Computed values

Calculations on Co2Cu4AgNi (space group Pmm2) with EAM (force field) yield a bulk modulus B of 127 GPa.